Calculated properties

* MgCdSi₂Sb₂P₂ (space group C2): HISS+SOC (remark: doubtful: it includes the strain energy of another functional's geometry) energy relative to the composition-weighted average of MgCdSi₂P₄ and MgCdSi₂Sb₄ in their I4̄ forms 60.04 meV/atom
* CsSiS₃ (space group P1̄), uniaxial [100] strain of +0.75%: PBEsol ΔE vs. the undeformed cell 0.389 meV/atom, σ (uniaxial, tension positive) 0.600 GPa
* HfTi₂SnC₄ (space group P3m1): r2SCAN (remark: doubtful) hole eff. mass (directional harmonic avg.) 0.797 m_0
* Ba₂CaSnTe₄ (space group P2/m): PBEsol mass per unit volume 5.380 g/cm³, mean nearest-neighbour distance 3.259 Å, a-axis lattice constant 8.113 Å, cell length b 4.676 Å, lattice constant c 8.137 Å, β (conventional cell) 109.3 degrees
* YFBr₂ (space group P6₃/mmc): rVV10 lowest q = 0 optical phonon frequency ν_opt (minus sign if imaginary) 20.95 cm^-1
* MoPt₅ (space group Cmmm): r2SCAN lowest q = 0 optical phonon frequency ν_opt (minus sign if imaginary) 91.04 cm^-1
* GdCuO₂ (space group P6₃/mmc), -1% (0001) biaxial strain: HSE06 volume 16 Å³/atom
* Ta6O (space group C2/m), -2.4% biaxial strain in the (001) plane: HSE06 N(E) within ~0.2 eV of E_F 0.383 states/eV per atom, ΔE vs. the undeformed cell 22.44 meV/atom, average in-plane stress (tensile positive) -9.599 GPa
* ZnTl2SiSe4 (space group I-42m): PBEsol θ_D^el 168.4 K
* PdF₄ (space group Fdd2), (001)-plane biaxial strain: +2.4%, cell clamped out of plane: HSE06 computed band gap 2.9 eV
* Ti₂Pt₂PbSi (space group R3m): r2SCAN enthalpy of formation -0.8 eV atom⁻¹
* In₃As₂S (space group P3̄m1): HSE06 computed band gap 0.0 eV
* TiNbGaC (space group P6̄m2): MS2 volume 14 Å³/atom
* VFeCoGa (space group F4̄3m), +1.6% (001) biaxial strain: r2SCAN (remark: doubtful) volume 12 Å³/atom
* SnSi₅ (space group I4̄m2), +3% strain along the [001] axis, no transverse cell relaxation: evGW@r²SCAN computed minimum vertical band gap 1.085 eV
* Sc₂Ag₂AlIn (space group Pm): PBEsol (remark: doubtful: it relaxed to a cell whose proportions differ from the given one's by over 8%) volume 19 Å³/atom